Calculations on InLa2Ni2 (P4/mbm, No. 127) with PET-OMat-S (machine-learned potential) yield an average volume per atom of 22.7 Å³/atom.
With r²SCAN+SOC, we obtain for C4Hf3Mo3Nb2 (P3m1, No. 156) a DOS within ~0.4 eV of E_F of 0.678 states/eV per atom.
With r2SCAN, we obtain for Ga substituting for Sn (next to 1 Ge and 3 Sn) in Sn5Ge7 (P3) (1 in 15) a unit-cell parameter a of 7.336 Å, a unit-cell edge length c of 7.048 Å, a ⟨d⟩ from the doped site to its 4 NNs of 2.575 Å and a ΔV_atom/V_atom of -1.395 %.
Calculations on S3W2 (P21/m, No. 11) with SevenNet-l3i5 (machine-learned potential) yield an average volume per atom of 16.5 Å³/atom.
Calculations on Y6RuSb2 (P-62m) with PET-MAD-S 1.6 (machine-learned potential) yield an average volume per atom of 27.3 Å³/atom.
Calculations on an iron dopant on a copper site (Fe_Cu) in CuF2O3W (P21/m, No. 11) (1/4 substitution) with PBEsol yield a substitutional energy of -1.65 eV.
With PET-OMat-S (machine-learned potential), we obtain for a sheet of PdCuBr6 (C2/m) (1 layer) (remark: doubtful: it includes the strain energy of another functional's geometry) a formation enthalpy of -0.37 eV/atom.
Calculations on a neutral tellurium-on-mercury antisite (Te_Hg) in Cd2HgTe4Zn (P-42m, No. 111) (calculated in a cell of 32 atoms) with HSE06 yield an average nearest-neighbor outward relaxation at the defect site of 0.172 Å and a maximum host-atom displacement of 0.272 Å.
Calculations on Co4In3PbSn4 (Amm2, No. 38) with r²SCAN+rVV10 yield a formation enthalpy of 0.09 eV/atom.
With r²SCANh, we obtain for a tellurium dopant on a sulfur site (Te_S) (site 2 of 4) in wurtz-kesterite Cu2S4SiZn (1/16 substitution) a calculated widest band gap in the vicinity of the Fermi level of 2.762 eV and a calculated gap between the highest occupied and lowest unoccupied levels of 2.762 eV. When undoped Cu2S4SiZn (orthorhombic, wurtzite-derived, Pmn21) is measured, the band gap is 3.04 eV.
With PBEsol, we obtain for a neutral native gadolinium interstitial (Gd_i) in CsGdTe4 (P4/nbm, No. 125) (calculated in a cell of 24 atoms) a calculated gap between the highest occupied and lowest unoccupied levels of 0.000 eV.
With HSE06, we obtain for a (110)-oriented surface of AuCa4N2Sn (Amm2, No. 38) (4.3-Å-thick slab) a DOS within ~0.2 eV of E_F of 0.354 states/eV per atom.
Calculations on a neutral copper-on-zinc antisite (Cu_Zn) (site 1 of 3) in AlCu3Y2Zn4 (P-4m2, No. 115) (calculated in a cell of 40 atoms) with r²SCAN+SOC yield a DOS within ~0.4 eV of E_F of 0.511 states/eV per atom.
With PBEsol, we obtain for As2CaCu2F2Pb (Imma, No. 74) an average volume per atom of 17.1 Å³/atom.
With r²SCAN+rVV10, we obtain for an indium dopant on a magnesium site (In_Mg) in GeMg3Rh3 (R-3m, No. 166) (1/12 substitution) a substitutional energy of 0.17 eV.
Calculations on Pt4NiCuAl9 (Cm) with HSE06 yield a DOS within ~0.4 eV of E_F of 0.373 states/eV per atom.